Simulation summary

r2SCAN ΔSCF on r2SCAN+rVV10 geometries gives a surface O atom (bonded to H, and to C of the adsorbate; accepting an H bond from O, donating an H bond to O; 0.5 Å above the adsorbate-free surface's top heavy atom) beside reacted CF2 (turned into CHF2O (with OH from the slab, on Si)) on α-cristobalite SiO2 (101) with silanol number α_OH = 4.9 nm⁻² (single silanols) (coverage 0.61 per nm²) (remark: its lab check passed, but had no case like this; other products may be lower) an O 1s binding energy (referenced to the vacuum level of the adsorbate-free surface, calibrated to one measured line) of 539.04 eV, an O 1s CLS relative to the substrate component of 1.07 eV, an O 1s CLS in the initial-state approximation, relative to the substrate peak of 0.66 eV and a final-state (screening) contribution to the O 1s binding energy shift from the substrate line of 0.41 eV. harmonic transition-state theory on r2SCAN+rVV10//rev-vdW-DF2 gives the H2O(a) + O(a) → 2 OH(a) step at the molybdenum (321) surface (remark: the same calculation in rev-vdW-DF2 missed its lab check on barriers; no saddle, as the path falls straight to the products) a log10 k_fwd (s⁻¹ per site, unit coverages) at 200 °C of 12.7, a log10 k_fwd (s⁻¹ per site, unit coverages) at 300 °C of 12.5, a log10 k_fwd (s⁻¹ per site, unit coverages) at 400 °C of 12.3 and a log₁₀(k_−1/s⁻¹), reverse step, per site with θ = 1 for each reacting adsorbate, T = 300 °C of 3.7. HSE06 ΔSCF on r2SCAN+rVV10 geometries predicts that an N atom (bonded to 2 H and N; accepting an H bond from O, donating an H bond to O) of intact adsorbed N2H4 on HfO2(-111) (monoclinic, hydroxylated, 2.3 terminal OH nm⁻² + 2.3 bridging OH nm⁻²) (coverage 0.76 per nm²) (remark: not checked against measurements) has a N 1s BE shift (reference: N attached to N and 2 H in N2H4 vapor) of -0.32 eV. ωB97M-V//ωB97X-D3(BJ) gives the gas-phase dissociative electron attachment e⁻ + MoCl4(NEtMe) → MoCl4⁻ + NEtMe (remark: not checked against measurements) a 0 K thermochemical threshold energy of -1.22 eV. PBEsol predicts that TiO2 in the rutile structure with Mg on 1 of the Ti sites and 1 O site left vacant in 8 formula units (lowest arrangement found, (110) film at 0% biaxial strain, space group Cm, the ideal rutile cell's axes a ≤ b) (remark: the same calculation in PBEsol on the r2SCAN+rVV10 structure missed its lab check; for one orientation of the dopants) has an optical dielectric constant ε_opt (E ∥ a) of 6.00, an ion-clamped dielectric constant along b of 6.00 and an optical permittivity ε_∞ along c of 6.83. HSE06 predicts that F on O's site next to interstitial H in rhombohedral LaAlO3 (R-3c) (in its lowest form at each charge) (remark: rough, as the host's stress is far from linear; the pair may not be bound; not checked against measurements) has a relaxation volume for q = +2, E_F at the VBM of 5.3 Å³, a relaxation volume for q = +2, E_F at the CBM of 2.4 Å³, a rate of change of the formation energy with equibiaxial tensile strain in (001), charge +2, Fermi level at the top of the valence band of -104 meV/%, a strain derivative of the defect formation energy for uniaxial stress along [100] (tensile strain positive), charge state +2, E_F at the VBM, minimum over defect orientations of -67 meV/% and a max ∂E_form/∂ε for [100] uniaxial stress, tension positive, maximum taken over orientations, charge state q = +2, ε_F = VBM of 47 meV/%. r2SCAN+rVV10 gives P42/nmc tetragonal Hf0.75Zr0.25O2, Sr on 3.12% of cation sites, compensating O vacancies on 1.56% of O sites (stress-free, one quasi-random Hf23Zr8SrO63 cell) (remark: the tetragonal cell is distorted, and is tetragonal only on average) an O effective coordination number of 3.4 and an average bond length of O of 2.143 Å. r2SCAN-D4//PBE0-D3(BJ) gives the gas-phase reaction AlH2(dmap) → AlH(CH3N(CH2)CH2CH(CH3)O) + H2 (dmap: 1-dimethylamino-2-propoxide) (remark: the same calculation in ωB97M-V missed its lab check) a molar reaction enthalpy at 298 K of 115.0 kJ mol⁻¹. r2SCAN + T-matrix and Boltzmann transport predicts that W incorporated on the In sublattice in ZnInGaO4 (R3m) (ordered model, charge +3, no free-carrier scattering, 1e20 defects/cm³) (remark: this method missed its lab check on dopants that give free carriers; the defect's scattering is probably a little low; the change in the bonds probably reaches beyond the atoms calculated; the real, disordered material conducts heat much less well) has an avg. phonon-defect scattering rate (ΔIFC only, f = 0.5 THz) of 0.13 ns⁻¹, an avg. phonon-defect scattering rate (ΔIFC only, f = 1 THz) of 1.8 ns⁻¹, an avg. phonon-defect scattering rate (ΔIFC only, f = 1.5 THz) of 22 ns⁻¹, an avg. phonon-defect scattering rate (ΔIFC only, f = 2 THz) of 150 ns⁻¹, an avg. phonon-defect scattering rate (ΔIFC only, f = 3 THz) of 98 ns⁻¹ and an avg. phonon-defect scattering rate (ΔIFC only, f = 4 THz) of 130 ns⁻¹. LAK on r2SCAN geometries gives a Ga atom (neighbours O at 1.86, 1.87, 1.90, 1.94 and 2.22 Å; nearest metal Ga at 3.15 Å; 4.26 Å from the defect) at an O vacancy holding one H (charge 0; as H on metal; the missing O was bonded to 3 In; nearest metals In at 1.9 Å, In at 2.1 Å, Ga at 3.2 Å, In at 3.3 Å and In at 3.5 Å) in In-Ga-O in the amorphous phase (In:Ga at. ratio 1:1) (remark: not checked against measurements; a learned potential made the glass; it may ionize in a larger cell; the isotropic part lacks core polarization; this form is never the stable one in HSE06) an isotropic average Tr(A)/3 of the ⁶⁹Ga hyperfine tensor of 93.0 MHz, a gallium-69 principal hyperfine value of least magnitude of 88.0 MHz, a ⁶⁹Ga HFC tensor principal value of intermediate magnitude of 89.0 MHz and a largest-magnitude ⁶⁹Ga A-tensor principal component of 101 MHz. PBE0-D3(BJ)//ωB97X-D3(BJ) gives dissociative electron capture by gaseous IrO2F2 to give IrOF2 + O⁻ (remark: not checked against measurements) a 0 K thermochemical threshold energy of 1.77 eV. r²SCAN predicts that a Ga atom (bonded to 4 O; 3.43 Å from the defect) at an O vacancy holding two H (charge 0; as two H on metals; the missing O was bonded to 3 Ga; nearest metals Ga at 2.0 Å, Ga at 2.0 Å, Ga at 2.5 Å, Ga at 3.2 Å and Ga at 3.6 Å) in amorphous In-Ga oxide (In:Ga = 1:5) (remark: such values missed their lab check; a learned potential made the glass; the sign means little, as η is near 1) has a gallium-71 quadrupolar coupling C_Q of 6.9 MHz and an EFG asymmetry parameter η of 0.94. r²SCAN predicts that a single germanium vacancy near the boundary between SiO2 and (001) Si0.75Ge0.25 pseudomorphically strained to silicon (2.1 Å into the Si0.75Ge0.25 from interface 1, at a site bonded to 1 Ge + 3 Si) (remark: one site in one model; the defect moves or rebonds away from this site; includes a wider rearrangement of the stack; not converged with the cell's size; the same calculation in HSE06 missed its lab check) has an effective Hubbard correlation energy U of the defect at charge +1 of 0.08 eV. r2SCAN+rVV10 predicts that an antiparallel bilayer of HfSe2 sliding from AbC AcB to AbC BaC stacking (under a vertical pressure of 8 GPa, sites lettered from the bottom, anions in capitals) (remark: not checked against measurements) has a shear domain wall energy (Frenkel-Kontorova model) of 1.425 eV/nm, a tensile DW energy (FK model) of 2.230 eV/nm and a tensile DW width (FK model) of 3.42 nm. B2GP-PLYP-D3(BJ)//ωB97X-D3(BJ) gives the gas-phase dissociative ionization e⁻ + GeHEt3 → GeHEt2⁺ + C2H5 + 2 e⁻ (remark: not checked against measurements) a 0 K thermochemical threshold energy of 9.73 eV. HSE06 ΔSCF on r2SCAN+rVV10 geometries gives a surface Zr atom (bonded to 6 O, and to Cl of the adsorbate; 1.6 Å below the adsorbate-free surface's top heavy atom; one of 2 alike) beside reacted Si(nPr)Cl3 (split into C3H7Cl2Si (on O and Zr) and Cl (on Zr)) on hydroxylated monoclinic ZrO2(-111) surface (4.5 bridging OH/nm²) (coverage 0.75 per nm²) (remark: its lab check passed, but had no case like this; its calibration, in a metal, may not carry over; other products may be lower; less sure for a transition metal in a compound) a Zr 3d5/2 binding energy (referenced to the vacuum level of the adsorbate-free surface, calibrated to one measured line) of 186.23 eV. RPBE on rescaled r2SCAN geometries predicts that a freestanding (111) thin film (t = 0.69 nm) of Al (Fm-3m) (3 atomic layers, with 7.3 Cl atoms/nm² adsorbed in an ordered layer on the top face) (remark: this method missed its lab check on elements' work functions; partly reconstructed from the ideal cut) has an average work function of the top and bottom surfaces of 4.35 eV. r2SCAN+rVV10 predicts that octafluorocyclobutane adsorbed on bare Cu2O(111) (coverage 0.81 per nm², intact) (remark: the surface is metastable, as it has a lower form) has a minimum nonbonded F(ads)···Cu(surf) distance of 2.60 Å and a largest change in C-F bond length on adsorption of 0.014 Å. PBEsol on rescaled r2SCAN geometries predicts that the F_Cu–S_Cu defect pair in Cu (Fm-3m) (108-site supercell) (remark: the same calculation in r2SCAN missed its lab check on indium's pairs in Cu and Ag; the two sharing one site, which wasn't tried, may be lower) has a maximum binding energy among the configurations examined (attraction positive) of 0.424 eV. harmonic transition-state theory on RPBE//rev-vdW-DF2 gives Al(CH3CH(CH3)O)(CH3)* → Al(CH3)* + CH3CH(CH3)O* on the Al-terminated γ-TiAl(110) surface a log₁₀ of the forward rate constant k_f (s⁻¹) at 200 °C of 5.2, a log₁₀ of the forward rate constant k_f (s⁻¹) at 300 °C of 6.4, a log₁₀ of the forward rate constant k_f (s⁻¹) at 400 °C of 7.3 and a log₁₀(k_−1/s⁻¹), reverse step, per site with θ = 1 for each reacting adsorbate, T = 300 °C of 7.7. r2SCAN-D4//ωB97X-D3(BJ) gives the ionizing electron–Al(CF3)2 collision in the gas phase that yields the Al(CF3) cation, a neutral CF3 fragment and 2 free electrons (remark: not checked against measurements) a 0 K thermochemical threshold energy of 10.16 eV. LDA gives polar orthorhombic (Pca21) Hf0.5Zr0.5O2 with Sr on 3.12% of the cation sites and compensating vacancies on 1.56% of the O sites ((001) film at -3% biaxial strain, one quasi-random Zr16Hf15SrO63 cell, single domain, axis 1 the long one and 3 along the polarization as counted from fluorite) (remark: not checked against measurements) a C11 of 463 GPa, a C22 of 372 GPa, a C33 of 417 GPa, a C23 of 153 GPa, a C13 of 162 GPa and a C12 of 222 GPa. PBE0-D3(BJ)//ωB97X-D3(BJ) gives the gas-phase dissociative ionization e⁻ + SiHMeCl2 → SiHCl2 + CH3⁺ + 2 e⁻ (remark: not checked against measurements) a 0 K thermochemical threshold energy of 13.80 eV. rev-vdW-DF2 predicts that a 3-atom copper cluster supported on monolayer SnS2 in the 1T phase (lowest form found, unreacted with the surface) (remark: the same calculation in r2SCAN+rVV10 missed its lab check; a much lower form may have been missed; rests on an intact structure that is metastable against reacting with the surface) has an average adatom–adatom binding energy per atom of the cluster, isolated-adatom reference (positive = attractive) of -0.49 eV, a single-atom removal energy, referenced to an isolated adatom on the surface of -1.10 eV, an energy per atom relative to the bulk metal of 1.15 eV and an E_b/n relative to isolated gas-phase atoms (positive = bound) of 2.45 eV. LAK on r2SCAN geometries gives an O atom (of a hydroxyl; neighbours Ga at 1.93 Å (which has 5 O), Zn at 2.05 Å (5 O); H at 0.988 Å; 0.99 Å from the defect) at interstitial H (charge -1; as a hydroxyl; nearest metals Ga at 2.4 Å, Ga at 2.5 Å, Zn at 2.5 Å, Ga at 2.7 Å and Ga at 2.9 Å) in Ga-Zn-O in the amorphous phase (Ga:Zn at. ratio 1:1) (remark: such values missed their lab check; a learned potential made the glass; metals trap two of the electrons, and in HSE06 such forms are almost never as stable as charge +1; includes a lasting rearrangement of the glass) a C_Q(¹⁷O) of -5.15 MHz and an EFG asymmetry parameter η of 0.44. r2SCAN ΔSCF on r2SCAN+rVV10 geometries gives a surface Ta atom (bonded to 5 N, and to O of the adsorbate; 0.6 Å below the adsorbate-free surface's top heavy atom) beside intact adsorbed MeOH on distorted, bare (100) slab of cubic TaN (coverage 0.65 per nm²) (remark: its lab check passed, but had no case like this; the thin slab distorts; the surface is metastable, as it has a lower form; the slab is probably too thin, so it may be 0.4 eV off; its calibration, in a metal, may not carry over) a Ta 4f7/2 BE (vs. E_F, one-point calibration to experiment) of 23.93 eV. r2SCAN + T-matrix predicts that interstitial Fe in 3C-SiC (F-43m) (neutral, 2 unpaired electrons) (remark: not checked against measurements; leaves out scattering by the defect's spin or reorientation) has a phonon frequency at the scattering resonance of 4.4 THz. RPBE predicts that Ir_3 cluster adsorbed on Ru(0001) (unreacted with the surface) (remark: the same calculation in r2SCAN+rVV10 missed its lab check) has an energy of the heaped or upright form less the flat-lying form of 1.39 eV. ωB97M-V//ωB97X-D3(BJ) predicts that the gas-phase ion-pair formation e⁻ + Sn(OAc)2 → Sn(OAc)⁺ + OAc⁻ + e⁻ (remark: not checked against measurements) has a 0 K thermochemical threshold energy of 7.58 eV. PBE0-D3(BJ)//ωB97X-D3(BJ) predicts that the gas-phase dissociative electron attachment e⁻ + CF3CF=CHF → CHFCFCF2⁻ + F (parent molecule: (Z)-1,2,3,3,3-pentafluoropropene) (remark: not checked against measurements) has a 0 K thermochemical threshold energy of 3.70 eV. r²SCAN gives wurtzite GaN co-doped with Ca (12.5% of cation sites) and Zr (12.5% of cation sites) (stress-free, one quasi-random Ga36Ca6Zr6N48 cell, single domain) (remark: the same calculation in r2SCAN+rVV10 missed its lab check) a d33 of 8.7 pm/V, a d31 of -3.6 pm/V, a d15 of -3.5 pm/V and a d33,f of a substrate-clamped film along the c axis of 5.57 pm/V. PBE0-D3(BJ) predicts that the gas-phase reaction WO2HI → WO2 + HI (remark: not checked against measurements; the saddle lies below the separated products) has a single-step enthalpy barrier at 298 K of 316.4 kJ mol⁻¹ and an activation entropy ΔS‡ at T = 298 K and p = 1 bar for a single step of 19 J/(mol K).